Bi2GaMnO6 (No. 1)
functional: r2SCAN+U
volume: 12 Å³ per atom

Y5P4Se (C2/m)
functional: r²SCAN
volume: 23 Å³ per atom

As2MgPd7 (No. 139)
functional: r²SCAN
volume: 16 Å³ per atom

RbNa5Te3 (Cmcm)
functional: r2SCAN+rVV10
volume: 33 Å³ per atom